Formula & Symmetry & System & Theory & Remark & Result & experiment \\
\hline
MnS$_{2}$ & P$\bar{3}$m1, No. 164 & +1.2% (0001) biaxial strain & rev-vdW-DF2 & - & M$_{orb}$ for the most magnetic atomic species 0.002 μB; energy difference ΔE with respect to the unstrained lattice 1.461 meV per atom; mean in-plane stress (negative in compression) 1.456 GPa & - \\
SrCuSF & P4/nmm, No. 129 & - & PBEsol & - & formation enthalpy -2.13 eV/atom & - \\
La$_{2}$NiS$_{4}$ & Fmmm, No. 69 & - & HSE06 & - & crystallographic density D$_{x}$ 5.096 g cm⁻³; mean NN distance 2.519 angstrom; unit cell dimension a 6.392 angstrom; lattice parameter b 6.397 angstrom; lattice parameter c 14.81 angstrom; mean distance d$_{avg}$ of the 2 nearest atoms from the S site 2.487 angstrom & - \\
Na$_{3}$PSe$_{4}$ & Pmn2$_{1}$, No. 31 & - & AM05 & - & formation enthalpy -0.71 eV/atom & - \\
hexagonal TaSi$_{2}$ & - & +2% [11$\bar{2}$0] uniaxial strain & r²SCAN & - & calculated energy band gap 0.00 eV & unstrained TaSi2 (P6222): band gap 0 eV (a metal, no gap) \\
Ti$_{3}$Mo$_{2}$Al & P4/mmm, No. 123 & - & EAM (force field) & doubtful: it relaxed to a cell whose proportions differ from the given one's by over 8% & average volume per atom 16.9 Å³ per atom & - \\
ZrPd$_{2}$NiGe$_{2}$ & P$\bar{4}$m2, No. 115 & - & SevenNet-l3i5 (machine-learned potential) & without LO-TO splitting & top zone-centre optical mode 235 1/cm & - \\
ScZrP$_{2}$ & Imma, No. 74 & - & PBEsol & - & density of electronic states g(E) within roughly 0.4 eV on either side of the Fermi level 0.345 states/eV per atom; E − E(R$\bar{3}$m ordering) 0.555 meV per atom & - \\
cubic Laves phase LaAl$_{2}$ & Fd$\bar{3}$m, No. 227 & - & PBEsol & - & average volume per atom 21.8 Å³ per atom & - \\
Y$_{2}$Cu$_{3}$RhB$_{4}$C$_{2}$ & C222, No. 21 & - & r²SCAN & - & density of electronic states g(E) within roughly 0.4 eV on either side of the Fermi level 0.356 states/eV per atom & - \\
HgTlN3O6 & R3 & - & mTASK & doubtful & direction-averaged hole mass m$_{h}$ (harmonic mean) 1.367 m_0 & - \\
Pd$_{4}$Ag$_{5}$ & Immm, No. 71 & - & PBEsol & - & crystallographic density D$_{x}$ 11.40 g cm⁻³; mean NN distance 2.774 angstrom; unit cell dimension a 2.818 angstrom; lattice parameter b 8.439 angstrom; lattice parameter c 11.82 angstrom; mean distance d$_{avg}$ of the 12 nearest atoms from the Ag site 2.812 angstrom & - \\